* C4H2N2O4 [P21/c], at 6 GPa: DFT (LDA) calculated band gap 1.84 eV
* samarium copper germanide (SmCuGe) [P4/nmm]: DFT-PBEsol (remark: not the ground state) net magnetization 1.92 μB per atom
* Ti8Co7Ir [I4/mmm], at 8 GPa: DFT-PBEsol electronic density of states near the Fermi level (within about 0.4 eV) 1.101 states/eV per atom, spin polarization around the Fermi energy 9.92 %, largest local magnetic moment (spin contribution) 0.962 μB
* CHg3N2Ti9 [P-3m1], on the lattice of Ti9Zn3CN2: DFT-PBEsol electronic density of states near the Fermi level (within about 0.4 eV) 0.781 states/eV per atom